## bilayer of GaSe-type GaInS2 (S-Ga-In-S from the bottom) on ZrS2 in AbC AbbA stacking, bottom-up stacking notation, uppercase anions, strained into a commensurate 1×1 cell
LDA results
remark: not checked against measurements
perpendicular distance between facing atomic planes of neighbouring layers: 2.800 Å
potential step ΔV (upper minus lower vacuum): -364.2 mV
interlayer shear frequency ω_S in the rigid-layer model: 21.5 cm⁻¹
interlayer breathing mode of rigid layers: 37.1 cm⁻¹

## indium at the Σ7 (321)[-111] symmetric tilt grain boundary in fcc copper, solute swapped for a Cu atom 1.8 Å from the plane of the boundary, one per 0.96 nm² of boundary area
r²SCAN results
remark: this method missed its lab check
impurity segregation energy with respect to the substitutional position in bulk Cu (negative = attractive): -0.45 eV

## AlN, vacant Al site complexed with a Be-on-Al substitution, net charge -1, electron spin 3/2, roughly Cs local symmetry
HSE06 results
remark: a state with opposed spins is lower; the ground state is unsure
sum of Al atomic spin populations: 0.02 electrons
sum of Be atomic spin populations: -0.01 electrons
sum of N atomic spin populations: 2.99 electrons

## tellurium-doped diamond (Fd-3m, 3.12% of C sites substituted, 5.5×10²¹ cm⁻³), periodically repeated neutral impurity with 3m point symmetry, at the pure host's r2SCAN lattice constants, SOC not included
HSE06 on r2SCAN geometries results
remark: not checked against measurements; another form is close in energy, and other methods may prefer it
theoretical lowest unoccupied minus highest occupied band energy in the doped supercell over the k-point set: 0.318 eV

## initially bare rutile GeO2(110), after replacing 2.8 O per nm² by S, 1.07 nm² cell
r2SCAN+rVV10 results
remark: sensitive to the slab's thickness
E_v of the slab's upper half relative to E_vac: -7.12 eV
E_LUMO − E_vac for the upper half of the slab: -5.88 eV

## HfH(NH2)Cl2* → HfH(NH2)Cl* + Cl* on Hf/N-terminated HfN(100)
rev-vdW-DF2 results
remark: this method puts whole depositions too far uphill
ΔE_r (each adsorbed species calculated separately): 0.75 eV

## gaseous Te(NH2)(NEt2), name: amido(diethylamido)tellurium
ωB97X-D3(BJ) results
Hirshfeld charge of the tellurium atom: 0.23 e
amido ligand charge (Hirshfeld): -0.11 e
total Hirshfeld charge of the N(C2H5)2 fragment: -0.12 e

## ordered Hf0.5Zr0.5O2 (No. 7), W-on-Hf substitution complexed with a Mg-on-Hf substitution, polar orthorhombic phase, Hf and Zr in alternate (001) planes, charge -1, spin 1/2, about C1 symmetry, nucleus: O with 1 W at 2.06 Å, 2 Zr at 2.17 to 2.30 Å and 1 Hf at 2.29 Å, 2.06 Å from the atom with the most spin
HSE06 results
¹⁷O hyperfine coupling (A_xx + A_yy + A_zz)/3: 0.40 MHz
electron–nuclear dipolar coupling constant T for ¹⁷O (A∥ = A_iso + 2T): -4.98 MHz
¹⁷O nuclear quadrupole coupling e²Qq/h: -2.13 MHz
quadrupolar asymmetry parameter η_Q: 0.66
spin density integrated over the atom's Voronoi cell: 0.039 electrons
l = 1 component of the spin population in the atom's PAW sphere: 0.011 electrons